Computed values

* AuNi2Zn (space group I-4m2), on the lattice of AuCu2Zn: HISS net moment 0.4 μB/atom
* MgCdSSe (space group P3m1), ε_biax = +1% in the (0001) plane: AM05 theoretical band gap 1.3 eV